Calculated properties

| formula | space group | case | functional | remark | hole mass (harmonic mean over directions) [m_e] |
|---|---|---|---|---|---|
| tetragonal AlGaP2 | P-4m2, tetragonal | superlattice with 4/4 periodicity | revPBE | - | 0.316 |
| MgZnSi2S6 | P1 | 1 + 1 superlattice | DFT (PBEsol) | doubtful | 1.522 |
| orthorhombic Al3PAs2 | Imm2, orthorhombic | - | DFT-LDA | - | 0.266 |
| monoclinic MgCdHg2Te4 | Pc, monoclinic | superlattice with 2/2 periodicity | DFT (PBE) | - | 0.097 |